Computed values

Formula & Symmetry & Method & Remark & Result \\
\hline
tetragonal EuAuZn2Ge & No. 107 & PBEsol & - & average volume per atom 19.2 Å³/atom \\
Pt4In3Sn & I4/mmm & PBEsol & without LO-TO splitting & maximum zone-center phonon frequency (no LO-TO splitting) 171 cm-1 \\